First-principles data

1. amorphous Ge23Te44Se33: r2SCAN with HSE06's shift (remark: a learned potential made the glass) refractive index n at λ = 1550 nm 3.589
2. Ge₃₉Se₆₁ glass: r2SCAN with HSE06's shift (remark: a learned potential made the glass) refractive index n at λ = 1550 nm 2.813
3. As₂₀Sb₃₄Te₄₆ glass: r2SCAN with HSE06's shift (remark: a learned potential made the glass) refractive index n at λ = 1550 nm 5.026
4. amorphous Ge49S27Te24: r2SCAN with HSE06's shift (remark: a learned potential made the glass) refractive index n at λ = 1550 nm 3.947
5. As₃₉S₁₉Se₄₂ glass: r2SCAN with HSE06's shift (remark: a learned potential made the glass) refractive index n at λ = 1550 nm 2.723
6. As₂₀Ge₉Se₄₀Te₃₁ glass: r2SCAN with HSE06's shift (remark: a learned potential made the glass) refractive index n at λ = 1550 nm 3.244
7. Ge₃₈In₁₉Te₄₃ glass: r2SCAN with HSE06's shift (remark: a learned potential made the glass) refractive index n at λ = 1550 nm 4.794
8. As₁₅Se₈₅ glass: r2SCAN with HSE06's shift (remark: a learned potential made the glass) refractive index n at λ = 1550 nm 2.782
9. Ge₁₉Se₇₆Te₅ glass: r2SCAN with HSE06's shift (remark: a learned potential made the glass) refractive index n at λ = 1550 nm 2.589
10. In₁₄Se₁₉Si₁₈Te₄₉ glass: r2SCAN with HSE06's shift (remark: a learned potential made the glass) refractive index n at λ = 1550 nm 3.043
11. Ge₄₉S₂₁Se₃₀ glass: r2SCAN with HSE06's shift (remark: a learned potential made the glass) refractive index n at λ = 1550 nm 3.245
12. Ge₁₁Se₃₉Si₃₇Te₁₃ glass: r2SCAN with HSE06's shift (remark: a learned potential made the glass) refractive index n at λ = 1550 nm 2.743
13. Ge₂₁Se₃₁Si₂₁Te₂₇ glass: r2SCAN with HSE06's shift (remark: a learned potential made the glass) refractive index n at λ = 1550 nm 2.926
14. As₂₄Sb₁₆Se₂₄Te₃₆ glass: r2SCAN with HSE06's shift (remark: a learned potential made the glass) refractive index n at λ = 1550 nm 4.009
15. Ge₈S₅₆Se₃₆ glass: r2SCAN with HSE06's shift (remark: a learned potential made the glass) refractive index n at λ = 1550 nm 2.235
16. Sb₂₀Se₆₄Si₁₆ glass: r2SCAN with HSE06's shift (remark: a learned potential made the glass) refractive index n at λ = 1550 nm 2.659
17. Ge₃₃Te₆₇ glass: r2SCAN with HSE06's shift (remark: a learned potential made the glass) refractive index n at λ = 1550 nm 4.642
18. Ga₁₄Se₁₉Te₆₇ glass: r2SCAN with HSE06's shift (remark: a learned potential made the glass) refractive index n at λ = 1550 nm 4.143
19. As₃₀Sb₂₄Se₂₀Te₂₆ glass: r2SCAN with HSE06's shift (remark: a learned potential made the glass) refractive index n at λ = 1550 nm 4.079
20. As₃₅Ge₂₄Se₄₁ glass: r2SCAN with HSE06's shift (remark: a learned potential made the glass) refractive index n at λ = 1550 nm 3.129
21. Ge₃₈Se₄₀Te₂₂ glass: r2SCAN with HSE06's shift (remark: a learned potential made the glass) refractive index n at λ = 1550 nm 3.250
22. S₃₄Si₈Te₅₈ glass: r2SCAN with HSE06's shift (remark: a learned potential made the glass) refractive index n at λ = 1550 nm 3.951
23. Ge₁₅Se₂₆Te₅₉ glass: r2SCAN with HSE06's shift (remark: a learned potential made the glass) refractive index n at λ = 1550 nm 3.982
24. Ge₃₂Se₈Te₆₀ glass: r2SCAN with HSE06's shift (remark: a learned potential made the glass) refractive index n at λ = 1550 nm 4.187
25. amorphous Sn5Se83S12: r2SCAN with HSE06's shift (remark: a learned potential made the glass) refractive index n at λ = 1550 nm 2.601
26. S₂₂Si₁₆Te₆₂ glass: r2SCAN with HSE06's shift (remark: a learned potential made the glass) refractive index n at λ = 1550 nm 3.793
27. Ge₁₁Sb₁₀Se₁₄Te₆₅ glass: r2SCAN with HSE06's shift (remark: a learned potential made the glass) refractive index n at λ = 1550 nm 4.269
28. Ge₁₃Se₃₂Te₅₅ glass: r2SCAN with HSE06's shift (remark: a learned potential made the glass) refractive index n at λ = 1550 nm 3.924
29. amorphous Si24Te45S23Se8: r2SCAN with HSE06's shift (remark: a learned potential made the glass) refractive index n at λ = 1550 nm 2.809